First-principles data

compound & space group & theory & result \\
\hline
alpha-magnesium orthosilicate & - & Boltzmann equation in r²SCAN & relative coherence contribution to the lattice thermal conductivity at 300 K (BTE, r2SCAN) 5.00 %; average frequency-normalised phonon linewidth at 300 K (Boltzmann transport, r2SCAN) 1.20 % \\
SrMg$_2$Sb$_2$ & P$\bar{3}$m1 & Boltzmann equation in r²SCAN+rVV10 & relative coherence contribution to the lattice thermal conductivity at 300 K (BTE, r2SCAN) 0.86 %; lattice thermal conductivity anisotropy ratio κ$_{max}$/κ$_{min}$ at 300 K (BTE, r2SCAN) 1.06; minimum principal component of κ$_{ph}$(300 K) from the BTE at the r²SCAN level 7.79 W m-1 K-1; average frequency-normalised phonon linewidth at 300 K (Boltzmann transport, r2SCAN) 0.89 %; BTE-calculated mean phonon thermal conductivity κ$_{ph}$ at 300 K using the r²SCAN functional 8.11 W m-1 K-1; average lattice thermal conductivity at 300 K for a grain size of 20 nm (r2SCAN+rVV10) 2.75 W m-1 K-1 \\